1. (110) WAs surface (I41md, No. 109), 3.5 Å film: GGA-PBEsol work function 4.56 eV
2. (100) Co2ZrSi2 surface (I4/mmm, No. 139), 5.6 Å film: r²SCAN work function 4.49 eV
3. (110) CoPd2Ni surface (Pmm2, No. 25), 6.4 Å film: r²SCAN work function 4.94 eV
4. (010) MgAl5 surface (C2/m, No. 12), 7.3 Å film: r²SCAN work function 3.94 eV
5. (110) LaGaSb2 surface (C2221, No. 20), 4.3 Å film: GGA-PBEsol work function 4.55 eV
6. (010) TiAl2 surface (Cmmm, No. 65), 17.9 Å film: optB88-vdW work function 4.52 eV
7. Th2S3-type Ti2O3 (Pnma), (100) surface, 15.8 Å film: GGA-PBE work function 4.66 eV; vs experiment: Ti2O3 (R-3c): work function = 3.9 eV (single crystal, (10-12) face, UHV cleaved)
8. In, (001)-cut slab, about 7 Å thick, with Fe for the outermost In: r²SCAN work function 4.36 eV